{"formula": "Li2GeO3 (lithium metagermanate)", "sg": "Cmc2_1, no. 36", "xc": "GGA-PBEsol", "energy of formation [eV/atom]": -2.05}
{"formula": "NiRu3", "sg": "C2/m, no. 12", "xc": "r²SCAN", "energy of formation [eV/atom]": 0.17}
{"formula": "Ba2InTaO6 (barium indium tantalate)", "sg": "Fm-3m, no. 225", "xc": "r2SCAN+rVV10", "energy of formation [eV/atom]": -3.05}
{"formula": "GeSi4C5", "sg": "I-4m2, no. 119", "xc": "GGA-PBEsol", "energy of formation [eV/atom]": -0.14}
{"formula": "SnGe3Te4", "sg": "Pm-3m, no. 221", "xc": "MACE-MPA-0 (machine-learned potential)", "energy of formation [eV/atom]": -0.14}
{"formula": "YMgB4", "sg": "P6/mmm, no. 191", "case": "1 + 1 superlattice", "xc": "GGA-PBEsol", "energy of formation [eV/atom]": -0.34}
{"formula": "Hf2NbPt", "sg": "Fm-3m, no. 225", "xc": "rMS-RPBEl", "energy of formation [eV/atom]": -0.53}
{"formula": "ZrVSe2Te2", "sg": "P3m1, no. 156", "xc": "vdW-DF2", "energy of formation [eV/atom]": -0.77}
{"formula": "Ba2MgCaSe4", "sg": "P2/m, no. 10", "xc": "r²SCAN", "energy of formation [eV/atom]": -2.05}
{"formula": "Ga4Al3NAs6", "sg": "R3m, no. 160", "xc": "r2SCAN+D3(BJ)", "remark": "doubtful: it includes the strain energy of another functional's geometry", "energy of formation [eV/atom]": -0.42}
{"formula": "TaMn2S6", "sg": "C2/m, no. 12", "xc": "r²SCAN", "remark": "doubtful: it includes the strain energy of another functional's geometry", "energy of formation [eV/atom]": -0.92}
{"formula": "TaV3Pt4", "sg": "I4/mmm", "xc": "HSE06", "energy of formation [eV/atom]": -0.70}